First-principles data

compound, space group, system, functional, theoretical VBM–CBM gap [eV]
Ag₂PdSn, P3m1, "(112̄0) face, 7.7-Å-thick slab", GGA-PBEsol, 0.00